DFT results

HSE06 gives an O atom (bonded to 2 Si at 1.61 to 1.66 Å with an angle of 140°; 3.8 Å from the defect's centre; at the interface) at a Si dangling bond (backed by three Si, a centre of the Pb family) (charge 0; spin moment 1 μB; 1.6 Å into the Si from the interface) in a stack of SiO2 on (111) silicon (model 2) (remark: one small model of the interface) an O IAO charge (ground state) of -0.90 e.
HSE06 predicts that an O atom (bonded to 3 Hf at 2.03 to 2.07 Å; 2.4 Å from the defect's centre; 1.9 Å into the amorphous HfO2 from the interface) at an O vacancy (charge 0; 1.8 Å into the amorphous HfO2 from the interface) in a stack of HfO2 on InGaZnO4 (both amorphous) (remark: one small model of the interface; this charge may be bound only by the small cell) has an O IAO charge (ground state) of -0.69 e.